cubic Laves phase ZrCo2 | GGA-PBEsol | net magnetic moment μ: 0.00 μ_B/atom
ordered FeSe0.5Te0.5, sheet | GGA-PBE | net magnetic moment μ: 0.90 μ_B/atom
CrSBr (chromium sulfide bromide), sheet, in-plane uniaxial ε = +2.4%, ⊥ shortest lattice translation | r²SCAN | net magnetic moment μ: 1.00 μ_B/atom
Ru3MnO8 (space group C2/m, monoclinic) | GGA-PBE | net magnetic moment μ: 0.15 μ_B/atom
FeBi (space group Cmcm) | GGA-PBEsol (remark: not the ground state) | net magnetic moment μ: 0.00 μ_B/atom
TiTaO4 (space group I-4m2, tetragonal), uniaxial [100] strain of -1% | GGA-PBE | net magnetic moment μ: 0.13 μ_B/atom
BaCoSnTe4 (space group I-4, tetragonal) | GGA-PBEsol | net magnetic moment μ: 0.42 μ_B/atom
Fe3NiSi (space group P2_13, cubic), +1.2% isotropic strain within the (001) plane | GGA-PBEsol | net magnetic moment μ: 1.32 μ_B/atom
CuAlCr4S8 (space group F-43m, cubic), at 9 gigapascals | GGA-PBEsol | net magnetic moment μ: 0.85 μ_B/atom
Na4VFe3O8 (space group C2/m, monoclinic) | PBE+U | net magnetic moment μ: 0.81 μ_B/atom
LaMnPb2 (space group I4/mmm) | GGA-PBEsol (remark: not the ground state) | net magnetic moment μ: 0.98 μ_B/atom
layered perovskite potassium tetrafluoromanganate(II) | DFT-LDA | net magnetic moment μ: 0.71 μ_B/atom